DFT results

At the r2SCAN level, Zn at the coincidence interface of Rh(111) with Si-terminated 3C-SiC(111) (most stable site, one solute atom per 0.75 nm², matched at 4:3 surface cells, rotated by 30°, SiC strained by 0.7% and 0.7%) (remark: an idealized interface, with no sites tried inside the SiC) shows a nearest Rh neighbor distance of the Zn solute of 2.62 Å, a nearest C neighbor distance of the Zn solute of 2.84 Å, a nearest Si neighbor distance of the Zn solute of 2.92 Å, a Bader charge of solute Zn of 0.51 e and a Voronoi atomic volume of segregated Zn of 14.2 Å³.